Calculated properties

| crystal | symmetry | system | functional | HSE06 mean hole effective mass m_h* [mₑ] |
|---|---|---|---|---|
| TeS7 | P21 | carriers: holes | HSE06 with spin-orbit coupling where it matters, averaged at 300 K, over all directions | 1.47 |
| TlPb2BiO4 | Pmn21, no. 31 | carriers: holes | HSE06 with spin-orbit coupling where it matters, averaged at 300 K, over all directions | 2.52 |